DFT results

| Formula | System | Theory | Remark | ¹¹⁵In nuclear quadrupole coupling constant (C_Q) [MHz] |
|---|---|---|---|---|
| amorphous mixed oxide of indium, gallium and zinc in the atomic proportions 4:2:3 | In atom (bonded to 6 O; 2.70 Å from the defect) at interstitial H (charge +1; as a hydroxyl; nearest metals Zn at 2.2 Å, Zn at 2.6 Å, In at 2.6 Å, In at 2.7 Å and In at 2.8 Å) | HSE06 on r2SCAN geometries | such values missed their lab check, which had only other elements; a learned potential made the glass | -144 |